First-principles data

Task: estimate the r2SCAN result for the (11-20) surface plane of BaPd2Ge in P6_3/mmc, #194 (thickness t = 10.9 Å).
Answer: calculated band gap 0.0 eV

Q: What does PBEsol give for neutral Sn on the Al site in Hf5AlSn2 in C2/c, #15 (supercell size: 32 atoms, reference: pure elements)?
A: The defect formation energy is -0.2 eV.

Task: estimate the PBEsol result for Se at the C position in NbCrGaC in P6_3mc, #186 (1/8 substitution).
Answer: density of states within about 0.4 eV of the Fermi level 0.687 states/eV per atom

Task: estimate the PBEsol result for neutral Sn on the Ge site (next to 1 Ge and 3 Sn) in ordered Sn0.4375Ge0.3125Si0.25 in P1, #1 (32-atom simulation cell).
Answer: mean outward shift of the defect site's first shell of neighbours 0.122 Å and largest shift of a host atom 0.276 Å

Task: estimate the SCAN+rVV10 result for the (100) surface plane of YSc2ZrSb2 in I4mm, #107 (thickness t = 4.2 Å).
Answer: calculated band gap 0.0 eV

Q: What does sX-LDA give for the (010) surface plane of InGa2P2Sb in Cm, #8 (thickness t = 6.2 Å)?
A: The calculated band gap is 0.7 eV.

Task: estimate the r2SCAN result for the (100) surface plane of ScIn3GaN5 in Imm2, #44 (thickness t = 3.4 Å) (remark: doubtful: the cells may differ in a second way, such as a distortion that only some of them made, so their differences needn't come from the stated change).
Answer: electron affinity 3.7 eV

Task: estimate the r2SCAN result for Ge at the Ga position (site 2 of 3) in InGa6P7 in P1, #1 (1/12 substitution) (remark: doubtful).
Answer: substitution energy 2.0 eV

Q: What does LDA give for K2AuAgO4 in Amm2 (remark: doubtful: it includes the strain energy of another functional's geometry)?
A: The energy of formation is -1.0 eV/atom.

Task: estimate the BEEF-vdW result for Ga at the Pt position in Ti2RhPtCu2Al2 in P-4m2, #115 (1/4 substitution) (remark: doubtful: it includes the strain energy of another functional's geometry).
Answer: substitution energy 1.7 eV

Task: estimate the r2SCAN result for Cu at the Cd position (site 1 of 2) in ordered Mg0.625Cd0.375S in P-4, #81 (1/6 substitution).
Answer: lattice constant a 5.693 Å, lattice constant c 11.42 Å, mean distance from the doped site to its 4 nearest neighbours 2.334 Å and change in volume per atom -2.016 %

Task: estimate the SevenNet-0 (machine-learned potential) result for a neutral vacancy on the Ta sublattice in TaPt2SSe5 in Cm, #8 (supercell size: 36 atoms, reference: pure elements) (remark: doubtful: it includes the strain energy of another functional's geometry).
Answer: defect formation energy 3.2 eV

Q: What does PBEsol give for ordered Hf2.5Ti1.5Ru in P1, #1?
A: The density of states within about 0.4 eV of the Fermi level is 1.100 states/eV per atom and the energy of mixing from Ti4Ru and Hf4Ru in the I4/m structure is 31.37 meV/atom.

Task: estimate the PET-OMat-S (machine-learned potential) result for YCo4Sn2Ge4 in I-42m, #121.
Answer: energy of formation -0.3 eV/atom

Q: What does CAM-B3LYP give for Sb at the S position (site 1 of 2) in GaAlS3 in R32, #155 (1/24 substitution)?
A: The calculated widest gap near the Fermi level is 3.591 eV, the calculated gap between filled and empty levels is 3.591 eV, the net spin moment of the cell is 1 μB and the largest spin moment on one atom is 0.425 μB.

Q: What does r2SCAN give for La2CoNiO6 in R-3, #148?
A: The lattice constant a is 5.478 Å and the lattice constant c is 13.10 Å.

Task: estimate the OFR2 result for Cd at the Cu position in Hf3Cu2Zn3 in P-62m, #189 (1/6 substitution).
Answer: density of states within about 0.4 eV of the Fermi level 0.711 states/eV per atom

Task: estimate the r2SCAN result for the (100) surface plane of K2MgGeS4 in C2, #5 (thickness t = 10.6 Å).
Answer: calculated smallest direct gap 2.852 eV

Q: What does TM give for a neutral native Cs interstitial in CsLiCu2Br4 in I222, #23 (32-atom simulation cell)?
A: The calculated widest gap near the Fermi level is 2.171 eV and the calculated gap between filled and empty levels is 0.000 eV.

Task: estimate the TM result for a neutral vacancy on the W sublattice (site 1 of 2) in HfW2TiO8 in Imm2, #44 (36-atom simulation cell).
Answer: density of states within about 0.4 eV of the Fermi level 0.343 states/eV per atom

Task: estimate the HSE06@PBE result for the (100) surface plane of theta-Al2O3 (thickness t = 17.2 Å).
Answer: ionization energy 8.1 eV

Task: estimate the LDA result for the (110) surface of La2Ni2Au in Cmmm (11.3 Å film).
Answer: density of states within about 0.2 eV of the Fermi level 0.850 states/eV per atom

Task: estimate the LDA result for Cu3Sn2Bi in P6_3/mmc, #194.
Answer: density of states within about 0.4 eV of the Fermi level 0.395 states/eV per atom

Task: estimate the r2SCAN result for the (101) surface plane of Ti3CoPd2 in P4/mmm, #123 (thickness t = 10.8 Å) (remark: doubtful).
Answer: surface energy 2.1 J/m2

Q: What does MACE-MPA-0 (machine-learned potential) give for a neutral vacancy on the Se sublattice in La4As3Se in P2/c, #13 (supercell size: 32 atoms, reference: pure elements)?
A: The defect formation energy is 4.6 eV.

Task: estimate the r2SCAN result for Nb2MoGe2 in P4/mbm, #127.
Answer: elastic constant C33 273.6 GPa, elastic constant C44 131.8 GPa, Poisson's ratio (Hill average) 0.276, longitudinal speed of sound in a polycrystal 6.201 km/s, transverse speed of sound in a polycrystal 3.450 km/s and elastic Debye temperature 451.9 K

Q: What does PET-MAD-S 1.6 (machine-learned potential) give for WPt2Cu in P4/mmm?
A: The bulk modulus is 212 GPa.

Q: What does LDA give for Mg2ZnBN3 in I4/mmm, #139 (remark: doubtful: it includes the strain energy of another functional's geometry)?
A: The energy of formation is -0.8 eV/atom.

Task: estimate the PBEsol result for Ga2SeS4 in I4/m.
Answer: volume 21 Å³/atom

Q: What does r2SCAN-L give for the (10-10) surface plane of YAgSn in P6_3mc, #186 (thickness t = 16.2 Å)?
A: The work function is 4.4 eV.

Task: estimate the vdW-DF3-opt2 result for neutral Sc on the Zr site in Sc2ZrPd in P4/mmm, #123 (supercell size: 32 atoms, reference: pure elements) (remark: doubtful: it includes the strain energy of another functional's geometry).
Answer: defect formation energy 0.1 eV

Task: estimate the PBEsol result for the (100) surface plane of LiSrBi in P4/nmm, #129 (thickness t = 4.8 Å).
Answer: ionization energy 3.0 eV